1. amorphous silicon aluminum oxynitride (Si0.67Al0.33O1.335N0.334): r²SCAN with HSE06's shift (remark: a learned potential made the glass) calculated optical gap E_opt from Tauc extrapolation 5.72 eV, refractive index at 633 nm 1.640
2. amorphous In47Zn24Si23Ga6 oxide: r²SCAN+rVV10 (remark: a learned potential made the glass) density 5.382 g/cm³, modulus of elasticity in tension 90.1 GPa, average cation coordination number 4.84, mean bond distance 2.002 Å, energy of formation -2.07 eV/atom
3. amorphous La41Ti29Ta21Hf9 oxide: r2SCAN (remark: a learned potential made the glass) static relative permittivity 23.2
4. amorphous hafnium oxynitride (HfO1.106N0.596): r²SCAN with HSE06's shift (remark: a learned potential made the glass) calculated optical gap E_opt from Tauc extrapolation 3.57 eV, refractive index at 633 nm 2.374
5. amorphous As0.44S0.41Ge0.15: r²SCAN+D3 (remark: a learned potential made the glass) calculated electronic band gap ignoring tail states 1.78 eV
6. amorphous Se0.5Te0.23Sb0.2Ag0.07: r²SCAN+rVV10 (remark: a learned potential made the glass) density 5.518 g/cm³, modulus of elasticity in tension 20.4 GPa, mean bond distance 2.677 Å, energy of formation -0.0440 eV/atom
7. amorphous Si-N (36 at.% N, balance Si, ρ = 2.308 g/cm³): r²SCAN+rVV10 (remark: a learned potential made the glass) modulus of elasticity in tension 141 GPa, mean coordination number 3.58, mean bond distance 2.006 Å, energy of formation -0.492 eV/atom, calculated pressure -3.4 GPa
8. amorphous tantalum silicon lanthanum oxynitride (Ta0.45Si0.35La0.2O1.199N0.618): HSE06 (remark: a learned potential made the glass) calculated Eg including tail states 3.54 eV
9. amorphous S-Ge-Te (30 at.% Ge and 20 at.% Te, balance S): r2SCAN (remark: a learned potential made the glass) static relative permittivity 9.44
10. amorphous Hf0.59Al0.24Ta0.17O1.96: r2SCAN (remark: a learned potential made the glass) static relative permittivity 17.8
11. Fe0.6Al0.19B0.14Si0.07 glass: r2SCAN (remark: a learned potential made the glass) density 6.128 g/cm³, mean coordination number 12.2, mean bond distance 2.524 Å, energy of formation -0.0608 eV/atom
12. amorphous S0.85As0.15: r²SCAN+D3 (remark: a learned potential made the glass) ΔEf 0.0201 eV/atom